First-principles data

When Si substituting for In (site 4 of 5) in In5GaTe4Se2 [P3m1] (1 in 15) is calculated with PET-OMat-S (machine-learned potential), the energy of substitution is 1.2 eV.
We ran HSE on Ga_Zn in ZnNi4U [F-43m, No. 216] (substitution level 1/4) and found that its energy of substitution is -0.4 eV.
We ran mBEEF on Zn_Al in AlNi2O4 [I4_1/amd, No. 141] (substitution level 1/4) (remark: doubtful: it includes the strain energy of another functional's geometry) and found that its energy of substitution is 4.4 eV.
When Br substituting for B (site 1 of 2) in beta-MoB2 [R-3m] (1 in 16) is calculated with r2SCAN+SOC, the energy of substitution is 6.1 eV.
We ran MS0 on Hf_Zn (site 2 of 8) in ZnS (zinc sulfide) [P3m1, No. 156] (substitution level 1/24) (remark: doubtful: it includes the strain energy of another functional's geometry) and found that its energy of substitution is 1.7 eV.
When Ag_Zn in Zn4Cu4Au [I4/mmm, No. 139] (substitution level 1/12) is calculated with r2SCAN+SOC (remark: doubtful: it includes the strain energy of another functional's geometry), the energy of substitution is 0.4 eV.
When Cd_Ni in nickel orthosilicate spinel (substitution level 1/8) is calculated with HSE, the energy of substitution is 1.8 eV.
We ran LDA on vanadium at the zinc position in ordered Hg0.75Zn0.25Te [R3m, No. 160] (substitution level 1/4) (remark: doubtful: it includes the strain energy of another functional's geometry) and found that its energy of substitution is 1.5 eV.
When Pd_Au (6-fold site) in Au5Pt5Ba2 [Pmmm, No. 47] (substitution level 1/10) is calculated with r²SCAN, the energy of substitution is 0.2 eV.
We ran HSE on Te substituting for S (site 1 of 4) in Li2CoGeS4 [Pc] (1 in 16) and found that its energy of substitution is 1.2 eV.
When Bi_Se in HgCu2GeS2Se2 [C2, No. 5] (substitution level 1/8) is calculated with HSE, the energy of substitution is 1.9 eV.
When Ag_In in Bi2In2Cu [C2/c, No. 15] (substitution level 1/12) is calculated with SOGGA (remark: doubtful: it includes the strain energy of another functional's geometry), the energy of substitution is 0.3 eV.
We ran GGA-PBEsol on Mg_In (site 3 of 5) in Ga2In5As2Sb5 [Cm, No. 8] (substitution level 1/15) and found that its energy of substitution is 0.1 eV.
When Hf_Sc (6-fold site) in Sc8C3NS3 [R-3m, No. 166] (substitution level 1/16) is calculated with r2SCAN+SOC (remark: doubtful: it includes the strain energy of another functional's geometry), the energy of substitution is 0.0 eV.
We ran r2SCAN+D3(BJ)-ATM on H_O in lime (calcium oxide) (substitution level 1/27) and found that its energy of substitution is 6.7 eV.
We ran vdW-DF2 on Na_Ir in rutile-type iridium oxide (substitution level 1/8) (remark: doubtful: it includes the strain energy of another functional's geometry) and found that its energy of substitution is -0.5 eV.
We ran optB86b-vdW on Nb substituting for Te (site 1 of 2) in YAgTe2O8 [I-4] (1 in 8) (remark: doubtful: it includes the strain energy of another functional's geometry) and found that its energy of substitution is -6.0 eV.
We ran r2SCAN+SOC on Li_Pd in kotulskite (palladium monotelluride) (substitution level 1/16) (remark: doubtful: it includes the strain energy of another functional's geometry) and found that its energy of substitution is -0.9 eV.
When Li_Ca in Sn4Cu3MgCa2 [C222, No. 21] (substitution level 1/6) is calculated with optPBE-vdW (remark: doubtful: it includes the strain energy of another functional's geometry), the energy of substitution is 1.6 eV.
We ran MACE-MPA-0 (machine-learned potential) on Sn substituting for Ga (site 2 of 2) in ZnGa4Al5 [P-1] (1 in 20) (remark: doubtful) and found that its energy of substitution is 0.5 eV.
We ran r2SCAN+D3(BJ) on In_Sb (5-fold site) in stibnite antimony trisulfide [Pnma, No. 62] (substitution level 1/16) and found that its energy of substitution is -0.6 eV.
We ran WC on In_Ga in GaAu2BaGe [Cmme, No. 67] (substitution level 1/6) (remark: doubtful: it includes the strain energy of another functional's geometry) and found that its energy of substitution is 0.2 eV.
We ran r²SCAN on Cl_O in Sn3La5O [Fmmm, No. 69] (substitution level 1/4) (remark: doubtful) and found that its energy of substitution is 3.5 eV.
When Ni_Pd in Ag5Pd [Cmmm, No. 65] (substitution level 1/6) is calculated with GGA-PBEsol, the energy of substitution is 1.0 eV.
When Se_Br in Zn2PBr [P-4m2, No. 115] (substitution level 1/8) is calculated with WC (remark: doubtful: it includes the strain energy of another functional's geometry), the energy of substitution is 1.0 eV.
We ran GGA-PBEsol on Sc substituting for Hf in HfNb2Mo [F-43m] (1 in 8) and found that its energy of substitution is 0.5 eV.
When I_S (next to 4 Zn) in Zn4CdS2Se3 [Imm2, No. 44] (substitution level 1/6) is calculated with r2SCAN+D4 (remark: doubtful: it includes the strain energy of another functional's geometry), the energy of substitution is 2.5 eV.
We ran r²SCAN on Y_La (15-fold site) in AlLa3O [Cmcm, No. 63] (substitution level 1/18) and found that its energy of substitution is -0.3 eV.
We ran PET-OMat-S (machine-learned potential) on Sr substituting for K (site 1 of 2) in K2ScTlCl6 [R3] (1 in 8) and found that its energy of substitution is -1.1 eV.
We ran WC on Pb substituting for In in La2ScInO6 [P21/c] (1 in 4) (remark: doubtful: it includes the strain energy of another functional's geometry) and found that its energy of substitution is 2.9 eV.
When N_S (site 3 of 5) in Sn3ZrS5Se3 [P3m1, No. 156] (substitution level 1/15) is calculated with r2SCAN+D3(BJ), the energy of substitution is 2.1 eV.
We ran HSE06+D3(BJ) on O_Se in 2H-niobium diselenide (substitution level 1/16) (remark: doubtful: the cells may differ in a second way, such as a distortion that only some of them made, so their differences needn't come from the stated change) and found that its energy of substitution is -1.7 eV.